Computed values

Q: What does ωB97M-V//PBE0-D3(BJ) give for the gas-phase reaction Zr(nBu)Cl3 → ZrCl3 + nBu (remark: not checked against measurements)?
A: The BDE_298 is 281.2 kJ/mol, the reaction Gibbs energy, ΔrG, at T = 298 K and p = 1 bar is 226 kJ/mol, the reaction Gibbs energy, ΔrG, at T = 500 K and p = 1 bar is 187 kJ/mol and the reaction Gibbs energy, ΔrG, at T = 700 K and p = 1 bar is 149 kJ/mol.

Task: estimate the ωB97M-V/SMD//B3LYP-D4 with 12 explicit outer waters result for CrF(OH)₃(H₂O)₂⁻ (aq) (spin-3/2 octahedral complex).
Answer: combined IAO charge of all outer-sphere H2O molecules -0.45 e

Task: estimate the r2SCAN+rVV10//rev-vdW-DF2 result for SiF₂N(CH₃)₂* on Co/Si-terminated CoSi(100) (remark: the same calculation in rev-vdW-DF2 missed its lab check; the slab's lower magnetic state isn't used).
Answer: formation energy, gas references CH₄, NH₃, SiH₄, HF and H₂ -3.21 eV

Q: What does ωB97X-D3(BJ) give for gaseous Pd(acac)⁻ (singlet, anion of: (acetylacetonato)palladium)?
A: The distance from central Pd to ligand O is 2.371 Å and the θ(O–Pd–O) is 85 deg.